Simulation summary

Formula; Symmetry; Case; Theory; Result; measured
CsRb2Bi; Fm-3m, no. 225; -; r2SCAN+rVV10; "ρ 4.75 g/cm3; decomposition energy (negative if stable) -28 meV atom⁻¹; cohesive energy of the solid 1.77 eV per atom"; -
Lu2NbO5(OH); P2, no. 3; no spin; r2SCAN; "ρ 7.99 g/cm3; cohesive energy of the solid 6.61 eV per atom"; -
Li8Pb2Bi; R-3m, no. 166; -; r2SCAN; "ρ 5.40 g/cm3; decomposition energy (negative if stable) 9 meV atom⁻¹; cohesive energy of the solid 2.34 eV per atom; density of states at the Fermi level 0.13 per eV per atom"; -
ThGeO4 (thorium germanate); I41/amd, no. 141; -; r2SCAN; "ρ 7.09 g/cm3; cohesive energy of the solid 6.55 eV per atom"; density = 7.08 g/cm³ (zircon (β), directly measured density)
Ti5ZnSb3; P63/mcm; -; r2SCAN; "ρ 6.99 g/cm3; decomposition energy (negative if stable) -61 meV atom⁻¹; cohesive energy of the solid 4.19 eV per atom; density of states at the Fermi level 0.46 per eV per atom"; -
Na2LaBiS4; I-4m2, no. 119; -; rev-vdW-DF2; ρ 4.49 g/cm3; -
LaZnGa; P63/mmc, no. 194; -; r2SCAN; "ρ 6.46 g/cm3; decomposition energy (negative if stable) 23 meV atom⁻¹; cohesive energy of the solid 3.35 eV per atom; density of states at the Fermi level 0.37 per eV per atom"; -
YZrI6; P2/m, no. 10; -; r2SCAN+rVV10; "ρ 4.88 g/cm3; decomposition energy (negative if stable) 32 meV atom⁻¹; cohesive energy of the solid 3.72 eV per atom"; -